Computed values

[PBE0-D3(BJ) on r2SCAN+rVV10 geometries] SiO2 (amorphous, Si:OH = 6:1, model formula Si36O75H6), one CO molecule, bottleneck in one glass cell, ring composition 12 Si + 12 O, center-to-nearest-atom distance 0.5 Å in the unperturbed host, shortest contact r(C···H) = 2.50 Å (remark: not checked against measurements; the glass is a bond-switching model; the top is approximate, as no saddle converged): gas permeation barrier, taken as the maximum insertion energy along the easiest path through the glass with respect to the free gas = 0.65 eV, overall diffusion barrier along the optimal minimum-energy path (MEP) through the glass, referenced to the lowest-energy site = 0.96 eV
[r2SCAN+rVV10] porous organosilicate glass (SiCOH) with two methyl groups to three Si (modelled as Si27C18O45H54), one Kr atom, at one cell's bottleneck, centred 3.04 Å from the nearest atom of the undisturbed glass, closest contact Kr to H 3.08 Å (remark: not checked against measurements; the glass is a bond-switching model; what the saddle joins is unconfirmed; a lower path may be missing; the top is approximate, as no saddle converged): gas permeation barrier, taken as the maximum insertion energy along the easiest path through the glass with respect to the free gas = -0.11 eV, overall diffusion barrier along the optimal minimum-energy path (MEP) through the glass, referenced to the lowest-energy site = 0.09 eV, zero-point energy correction to the permeation barrier = 0.00 eV
[PBE0-D3(BJ) on r2SCAN+rVV10 geometries] B- and P-doped silica glass with B:P:Si = 3:2:14 (simulated as Si28B6P4O75), one CO molecule, at one cell's bottleneck, in a ring of 5 Si, 1 B, 1 P and 7 O atoms, centred 2.26 Å from the nearest atom of the undisturbed glass, closest contact C to B 2.58 Å (remark: not checked against measurements; the glass is a bond-switching model): gas permeation barrier, taken as the maximum insertion energy along the easiest path through the glass with respect to the free gas = 0.73 eV, overall diffusion barrier along the optimal minimum-energy path (MEP) through the glass, referenced to the lowest-energy site = 0.98 eV
[rev-vdW-DF2 on r2SCAN+rVV10 geometries] amorphous phase of HfSiO4, one Ar atom, single-cell bottleneck in a ring containing 3 hafnium, 4 silicon and 7 oxygen atoms, center-to-nearest-atom distance 1.96 Å in the pristine glass, closest approach 2.47 Å between Ar and O (remark: not checked against measurements; a learned potential made the glass; bonds of the glass change): gas permeation barrier, taken as the maximum insertion energy along the easiest path through the glass with respect to the free gas = 2.17 eV, overall diffusion barrier along the optimal minimum-energy path (MEP) through the glass, referenced to the lowest-energy site = 2.04 eV
[rev-vdW-DF2 on r2SCAN+rVV10 geometries] amorphous Al2SiO5, one H2 molecule, at one cell's bottleneck, in a ring of 3 Al, 3 Si and 6 O atoms, centred 1.74 Å from the nearest atom of the undisturbed glass, closest contact H to O 2.06 Å (remark: not checked against measurements; a learned potential made the glass): gas permeation barrier, taken as the maximum insertion energy along the easiest path through the glass with respect to the free gas = 0.89 eV, overall diffusion barrier along the optimal minimum-energy path (MEP) through the glass, referenced to the lowest-energy site = 0.91 eV
[r2SCAN+rVV10] fluorosilicate glass (SiOF) with 7 atomic percent fluorine (model composition Si36F8O68), one N2 molecule, bottleneck in one glass cell, ring composition 9 Si + 9 O, center-to-nearest-atom distance 1.68 Å in the unperturbed host, shortest contact r(N···F) = 2.48 Å (remark: not checked against measurements; the glass is a bond-switching model): gas permeation barrier, taken as the maximum insertion energy along the easiest path through the glass with respect to the free gas = 0.91 eV, overall diffusion barrier along the optimal minimum-energy path (MEP) through the glass, referenced to the lowest-energy site = 1.20 eV, zero-point energy correction to the permeation barrier = 0.05 eV
[PBE0-D3(BJ) on r2SCAN+rVV10 geometries] amorphous phase of SiO2, one triplet O2 molecule, permeation bottleneck of one glass cell, within a ring comprising 7 silicon and 7 oxygen atoms, nearest atom of the undisturbed matrix 2.1 Å from the centre, shortest contact 2.59 Å, O to O (remark: not checked against measurements; a learned potential made the glass; the search can miss sites where the gas takes an electron or reacts): gas permeation barrier, taken as the maximum insertion energy along the easiest path through the glass with respect to the free gas = 0.66 eV, overall diffusion barrier along the optimal minimum-energy path (MEP) through the glass, referenced to the lowest-energy site = 0.89 eV
[r2SCAN+rVV10] hydrogenated amorphous silicon, with 10% H (modelled as H12Si108), one H2 molecule, at one cell's bottleneck, in a ring of 15 Si atoms, centred 1.4 Å from the nearest atom of the undisturbed glass, closest contact H to H 1.62 Å (remark: not checked against measurements; a learned potential made the glass; for the intact gas, which may also react with the glass): gas permeation barrier, taken as the maximum insertion energy along the easiest path through the glass with respect to the free gas = 0.87 eV, overall diffusion barrier along the optimal minimum-energy path (MEP) through the glass, referenced to the lowest-energy site = 0.87 eV, zero-point energy correction to the permeation barrier = 0.09 eV